RPBE ΔSCF on r2SCAN+rVV10 geometries predicts that a Nb atom (in Cl2Nb; bonded to 2 Cl, and to 4 W of the surface) of reacted NbCl5 (split into Cl2Nb (on W) and 3 × Cl (on W)) on clean W(110) (coverage 0.88 per nm²) (remark: its lab check passed, but had no case like this; its calibration, in a metal, may not carry over; other products may be lower; less sure for a transition metal in a compound) has a binding energy of the Nb 3d5/2 photoemission line (zero at the Fermi level, calibrated using one measured line) of 203.24 eV.